Calculated properties

compound, case, functional, ⟨dNN⟩ [Å], thickness excluding van der Waals radii [Å], minimum first-shell distance around Pb [Å], d_max from Pb to its first coordination shell [Å]
CdO2Pb, "free-standing 2D crystal, -1% equibiaxial in-plane strain", PBEsol, 2.210, 1.746, 2.344, 2.344